crystal & system & method & remark & core-level W 4f7/2 binding energy (from the Fermi level, calibrated to one measured line) [eV] & core-level W 4f7/2 binding-energy shift (relative to the substrate's own line) [eV] \\
\hline
clean W(110) & surface W atom (bonded to 10 W, and to C of the adsorbate; level with the adsorbate-free surface's top heavy atom) beside reacted SiMe3(NHSiMe3) (split into C5H16NSi2 (on W) and CH3 (on W)), coverage 0.88 per nm² & PBEsol ΔSCF on r2SCAN+rVV10 geometries & its lab check passed, but had no case like this; other products may be lower & 31.18 & -0.21 \\